formula, space group, case, method, result
InGa4As4Sb, #44, -, HSE06, unit-cell edge length a 4.143 Å; b-axis length 4.144 Å; c-axis length 29.32 Å; theoretical density 5.378 g/cm3; average nearest-neighbor distance ⟨d_NN⟩ 2.513 Å; shortest interatomic distance 2.484 Å
Hf2ZrSnSe8, #10, "selenium-site antimony (site 3 of 4), substituted fraction x = 1/16", r2SCAN+D3(BJ), unit-cell edge length a 6.584 Å; b-axis length 3.771 Å; c-axis length 12.64 Å; average distance from the dopant site to its 3 nearest neighbors 2.964 Å; relative variation of the volume per atom 1.770 %
2H-TaS2, P63/mmc, "Sn substituting for Ta, 1 in 8", r2SCAN+D3(BJ), unit-cell edge length a 3.355 Å; c-axis length 12.16 Å; average distance from the dopant site to its 6 nearest neighbors 2.572 Å; relative variation of the volume per atom 2.656 %
romarchite (SnO), -, "tin-site thallium, with 5% thallium", r2SCAN+rVV10, unit-cell edge length a 3.785 Å; c-axis length 4.780 Å; average distance from the dopant site to its 4 nearest neighbors 2.562 Å; relative variation of the volume per atom -0.055 %
MgCdZn2O4, I-4, "N substituting for O, 1 in 16", r2SCAN, unit-cell edge length a 4.690 Å; c-axis length 9.338 Å; average distance from the dopant site to its 4 nearest neighbors 2.050 Å; relative variation of the volume per atom 0.374 %
Hf3TiS8, #3, "hafnium-site bismuth (site 2 of 3), substituted fraction x = 1/6", r2SCAN, unit-cell edge length a 5.716 Å; b-axis length 7.209 Å; c-axis length 6.366 Å; average distance from the dopant site to its 6 nearest neighbors 2.726 Å; relative variation of the volume per atom 2.539 %
Pb3CdSeTe3, #47, "cadmium-site aluminum, substituted fraction x = 1/4", r2SCAN, unit-cell edge length a 4.433 Å; b-axis length 6.402 Å; c-axis length 8.938 Å; average distance from the dopant site to its 6 nearest neighbors 2.911 Å; relative variation of the volume per atom -0.261 %
Hf5ZrN6, #155, -, r2SCAN, unit-cell edge length a 5.457 Å; c-axis length 16.31 Å
delafossite PdCoO2, R-3m, "Mo substituting for Co, 1 in 7", r2SCAN, unit-cell edge length a 2.866 Å; c-axis length 17.94 Å; average distance from the dopant site to its 6 nearest neighbors 2.021 Å; relative variation of the volume per atom 3.666 %
Hf3TiSe6Te2, P2/m, "S substituting for Te, 1 in 4", r2SCAN+D3(BJ), unit-cell edge length a 6.469 Å; b-axis length 3.731 Å; c-axis length 12.63 Å; average distance from the dopant site to its 3 nearest neighbors 2.517 Å; relative variation of the volume per atom -1.516 %
BaCuAs, #63, -, r2SCAN, unit-cell edge length a 4.341 Å; b-axis length 7.517 Å; c-axis length 9.238 Å; theoretical density 6.077 g/cm3; average nearest-neighbor distance ⟨d_NN⟩ 2.806 Å; average distance from Cu to its 3 nearest neighbors 2.506 Å
FeIr4Al3, #123, -, r2SCAN, unit-cell edge length a 4.246 Å; c-axis length 5.977 Å
AgAlTe2, #122, "aluminum-site bismuth, substituted fraction x = 1/8", HSE06, unit-cell edge length a 6.421 Å; c-axis length 12.31 Å; average distance from the dopant site to its 4 nearest neighbors 2.994 Å; relative variation of the volume per atom 2.890 %
Sr2PtZn7, #21, "zinc-site nickel (site 4 of 5), substituted fraction x = 1/21", r2SCAN, unit-cell edge length a 5.989 Å; b-axis length 6.117 Å; c-axis length 10.72 Å; average distance from the dopant site to its 5 nearest neighbors 2.420 Å; relative variation of the volume per atom -0.508 %
PtAgO2, #10, "silver-site palladium (site 2 of 2), substituted fraction x = 1/6", r2SCAN, unit-cell edge length a 6.172 Å; b-axis length 3.094 Å; c-axis length 6.356 Å; average distance from the dopant site to its 2 nearest neighbors 2.096 Å; relative variation of the volume per atom -0.558 %
CsLaSTe, #160, "lanthanum-site yttrium, substituted fraction x = 1/13", HSE06, unit-cell edge length a 4.501 Å; c-axis length 25.58 Å; average distance from the dopant site to its 6 nearest neighbors 2.973 Å; relative variation of the volume per atom -0.783 %
ZrTiSe2S2, #10, -, r2SCAN+D3(BJ), unit-cell edge length a 5.958 Å; b-axis length 3.611 Å; c-axis length 6.247 Å; theoretical density 4.464 g/cm3; average nearest-neighbor distance ⟨d_NN⟩ 2.503 Å; average distance from Se to its 3 nearest neighbors 2.600 Å
Mo2V2S5Se3, #1, "molybdenum-site indium (next to 3 S and 3 Se), substituted fraction x = 1/4", r2SCAN+D3(BJ), unit-cell edge length a 3.255 Å; b-axis length 5.706 Å; c-axis length 12.87 Å; average distance from the dopant site to its 6 nearest neighbors 2.622 Å; relative variation of the volume per atom 4.461 %
MnBi2Se4, #141, -, PBEsol, unit-cell edge length a 8.206 Å; c-axis length 11.61 Å
BaPdGeSi2, #107, "germanium-site arsenic, substituted fraction x = 1/5", r2SCAN, unit-cell edge length a 4.463 Å; c-axis length 10.40 Å; average distance from the dopant site to its 5 nearest neighbors 2.708 Å; relative variation of the volume per atom 0.292 %
Ca4IrO6, R-3c, "Si substituting for O, 1 in 24", r2SCAN, unit-cell edge length a 9.219 Å; c-axis length 11.45 Å; average distance from the dopant site to its nearest neighbor 1.671 Å; relative variation of the volume per atom 2.607 %
RhCoP, #129, -, r2SCAN, unit-cell edge length a 3.515 Å; c-axis length 5.708 Å
FeCo2S4, I41/amd, -, r2SCAN, unit-cell edge length a 6.553 Å; c-axis length 9.276 Å
Sr6Zn5Al, #65, -, r2SCAN, unit-cell edge length a 5.485 Å; b-axis length 16.50 Å; c-axis length 7.870 Å; theoretical density 4.100 g/cm3; average nearest-neighbor distance ⟨d_NN⟩ 3.333 Å; shortest interatomic distance 3.292 Å